Computed values

A Ge_Al-V_Al pair in α-Al2O3 (lowest-energy configuration for each charge state) was studied in DFT-HSE06 (remark: the spin is unsure; the supercell may bias an open shell's anisotropy; not checked against measurements), where its hydrostatic strain-induced shift in formation energy for charge state q = 0 at ΔV/V = -1.5% equals 99 meV, its hydrostatic strain-induced shift in formation energy for charge state q = 0 at ΔV/V = +1.5% equals -110 meV, its ΔE_form (-2% biaxial strain, (001) plane, q = 0) equals 40 meV, its ΔE_form (+2% biaxial strain, (001) plane, q = 0) equals -187 meV, its change in defect formation energy at -1% strain under uniaxial stress along [100] for charge state 0, most favorable orientation equals 1 meV and its change in defect formation energy at +1% strain under uniaxial stress along [100] for charge state 0, most favorable orientation equals -43 meV.
Within DFT-HSE06, a Ti_Zr-V_O pair in monoclinic ZrO2 in P2_1/c (lowest-energy configuration for each charge state) (remark: not checked against measurements) is found to have a formation energy relative to the unstrained crystal at -1.5% hydrostatic volume strain, charge +2, Fermi energy at the valence band edge of -101 meV, a formation energy relative to the unstrained crystal at +1.5% hydrostatic volume strain, charge +2, Fermi energy at the valence band edge of 62 meV, a change in defect formation energy at -2% biaxial strain in the (001) plane for charge state +2, with the Fermi level at the VBM of -399 meV, a change in defect formation energy at +2% biaxial strain in the (001) plane for charge state +2, with the Fermi level at the VBM of 147 meV, a change in defect formation energy at -1% strain under uniaxial stress along [100], charge state +2, Fermi level at the VBM of -62 meV and a change in defect formation energy at +1% strain under uniaxial stress along [100], charge state +2, Fermi level at the VBM of 56 meV.
Within DFT-HSE06, a B_Ga-Ca_Ga pair in α-GaN (lowest-energy configuration for each charge state) (remark: not checked against measurements) is found to have a formation energy relative to the unstrained crystal at -1.5% hydrostatic volume strain, charge -1, Fermi energy at the valence band edge of 35 meV, a formation energy relative to the unstrained crystal at +1.5% hydrostatic volume strain, charge -1, Fermi energy at the valence band edge of -48 meV, a change in defect formation energy at +2% biaxial strain in the (001) plane for charge state -1, with the Fermi level at the VBM of -446 meV, a change in defect formation energy at -1% strain under uniaxial stress along [100] for charge state -1, most favorable orientation, Fermi level at the VBM of -99 meV and a change in defect formation energy at +1% strain under uniaxial stress along [100] for charge state -1, most favorable orientation, Fermi level at the VBM of -133 meV.